Calculated properties

[optB88-vdW] monoclinic In2Te(010) (C2/m), 10.9 Å slab: density of states N(E) averaged over approximately EF ± 0.2 eV = 0.350 states/eV per atom
[rev-vdW-DF2] ThCr2Si2-type BaRu2As2 (I4/mmm), (101) surface, 11.8 Å film: density of states N(E) averaged over approximately EF ± 0.2 eV = 0.702 states/eV per atom
[r2SCAN] PdNiSb (F-43m), (110) surface, 10.4 Å film: density of states N(E) averaged over approximately EF ± 0.2 eV = 0.699 states/eV per atom
[PBEsol] tetragonal ZrIn3 (I4/mmm): density of states N(E) averaged over approximately EF ± 0.2 eV = 0.355 states/eV per atom, average Fermi velocity = 6.296 10⁵ m/s
[PBEsol] tetragonal Sc2PdAg(110) (P4/mmm), 11.7 Å slab (remark: doubtful: the k-mesh, or the interpolation on it, may be too coarse): density of states N(E) averaged over approximately EF ± 0.2 eV = 0.832 states/eV per atom
[r2SCAN+rVV10] cubic Ni6In2C(111) (Fm-3m), 17.3 Å slab: density of states N(E) averaged over approximately EF ± 0.2 eV = 0.585 states/eV per atom
[PBEsol] monoclinic Sc4ZrRh(110) (C2/m), 6.3 Å slab: density of states N(E) averaged over approximately EF ± 0.2 eV = 1.168 states/eV per atom
[rev-vdW-DF2] tetragonal HfCuGe2 (P4/nmm): density of states N(E) averaged over approximately EF ± 0.2 eV = 0.385 states/eV per atom
[SOGGA] BaPd2Ga (R-3m), (10-10) surface, 7.6 Å film (remark: doubtful): density of states N(E) averaged over approximately EF ± 0.2 eV = 0.655 states/eV per atom
[PBEsol] hexagonal CaZnGe(11-20) (P63/mmc), 4.2 Å slab: density of states N(E) averaged over approximately EF ± 0.2 eV = 0.270 states/eV per atom
[r2SCAN-L] tetragonal YbNi4P2(001) (P42/mnm), 8.8 Å slab: density of states N(E) averaged over approximately EF ± 0.2 eV = 0.814 states/eV per atom
[BEEF-vdW] tetragonal Pt8Pd (I4/mmm): density of states N(E) averaged over approximately EF ± 0.2 eV = 1.878 states/eV per atom
[PBEsol] tetragonal Nb2MoGa2(100) (P4/mbm), 6.7 Å slab: density of states N(E) averaged over approximately EF ± 0.2 eV = 0.896 states/eV per atom
[PBEsol] monoclinic Hf2CuGe(010) (P21/m), 7.5 Å slab: density of states N(E) averaged over approximately EF ± 0.2 eV = 0.749 states/eV per atom
[r2SCAN+D3(BJ)-ATM+SOC] tetragonal Sc5GeTe4 (I4/m): density of states N(E) averaged over approximately EF ± 0.2 eV = 0.607 states/eV per atom
[HSE12] monoclinic ScHfTe4 (P2/m), sheet, 3 layers thick: density of states N(E) averaged over approximately EF ± 0.2 eV = 0.278 states/eV per atom